Computed values

* lithium niobate-type zinc metagermanate: r2SCAN maximum Pockels coefficient r_max 0.54 pm/V, largest EO figure of merit n³r 4.68 pm/V, maximum electro-optic figure of merit n³r/ε (ε along the field) 0.25 pm/V
* VCrSr2O6 (Fm-3m), at 300 K: r²SCAN+U cubic anharmonic force as a percentage of the harmonic force at classical thermal displacements 15, percentage of the inverse lifetime of heat-carrying phonons due to four-phonon collisions 13, 100 × κC/(κP + κC) 6
* BiSbS3 (Pnma): r²SCAN+rVV10 average volume per atom 26.6 Å3/atom
* Nb3Sb2Te5 (I-43m): r2SCAN largest longitudinal piezoelectric stress constant 0.06 C/m2, longitudinal piezoelectric d constant maximised over direction 0.4 pC/N, largest piezoelectric shear constant d 0.7 pC/N, magnitude of the piezoelectric charge constant under hydrostatic pressure 0.0 pC/N, maximum longitudinal g coefficient 1.8 mV m/N, maximum k_t² 0.0 %
* chromium(II,III) fluoride (Cr2F5) (C2/c): r²SCAN+U and HSE06 clamped-ion dielectric permittivity ε(∞) 2.47, ionic part of the relative permittivity 2.90, refractive index 1.57, birefringence Δn 0.036, sub-bandgap reflectance 0.049, electronic polarizability 7.02 Å³ per formula unit
* HfFeF6 (Immm): r²SCAN+U absolute local spin moment on Fe including SOC 3.51 μ_B
* AlSiP (P3m1): r2SCAN average volume per atom 20.5 Å3/atom
* Cu2SiS3 (Imm2), holes: r²SCAN + SOC (remark: The undoped crystal's own electrons and holes change the coefficient by 10 μV/K or more up to 10¹⁹ per cm³ at 600 K and up to 10²⁰ at 900 K, and the second set's often at heavier doping and lower temperature too. Those values, of which some even have their sign reversed, hang on the gap, and on giving electrons and holes the same relaxation time. r2SCAN usually makes a gap too narrow. HSE06 gives these bands a gap of 1.14 eV) 900 K Seebeck coefficient when doped to 1e+18 carriers per cubic centimeter -141 uV/K, 900 K Seebeck coefficient when doped to 1e+19 carriers per cubic centimeter -65 uV/K, 900 K Seebeck coefficient when doped to 1e+20 carriers per cubic centimeter 240 uV/K, 900 K Seebeck coefficient when doped to 1e+21 carriers per cubic centimeter 114 uV/K
* IrK4O4 (C2/m): r2SCAN maximum phonon frequency 718 cm-1, average phonon frequency 240 cm-1, Debye temperature from the mean phonon frequency 461 K, largest gap in the phonon spectrum 159 cm-1, E_ZPE 44.7 meV/atom, constant-volume specific heat capacity at 298 K 0.471 J/g·K
* kröhnkite-type Na2Cd(SeO4)2·2H2O: r2SCAN constant-volume specific heat capacity at 298 K 0.646 J/g·K
* La3SiN4F (Pnma), electron carriers: r²SCAN + SOC 900 K Seebeck coefficient when doped to 1e+18 carriers per cubic centimeter -704 uV/K, 900 K Seebeck coefficient when doped to 1e+19 carriers per cubic centimeter -506 uV/K, 900 K Seebeck coefficient when doped to 1e+20 carriers per cubic centimeter -310 uV/K, 900 K Seebeck coefficient when doped to 1e+21 carriers per cubic centimeter -134 uV/K
* GaSrGeH (P3m1), at 300 K: r2SCAN upper cut-off frequency enclosing 50% of the integrated spectral thermal conductivity κ(ω) 74 cm-1, upper cut-off frequency enclosing 90% of the integrated spectral thermal conductivity κ(ω) 129 cm-1